crystal	space group	functional	B_0 [GPa]	measured
rock salt ZrC	-	revPBE	217	bulk modulus 206 GPa (298 K)
2H-AlP	-	WC	87	AlP (F-43m): bulk modulus 95 GPa
galena (PbS)	Fm3̄m	AM05	59	bulk modulus 62.8 GPa (rocksalt (B1))
fluorite-type PtSn₂	Fm3̄m	AM05	107	-
alpha-Fe	-	EAM (force field)	177	bulk modulus 169.8 GPa (293 K, soft iron)
β-Sn3N4	P63/m	PET-OMat-S (machine-learned potential)	110	Sn3N4 (γ, spinel, Fd-3m): bulk modulus 149 GPa (equation of state)
rhombohedral Hf₂Zr₂C₃N	R3m	PET-MAD-S 1.6 (machine-learned potential)	219	-
rhombohedral SnPbSi₆	R3m	GFN1-xTB (tight binding)	46	-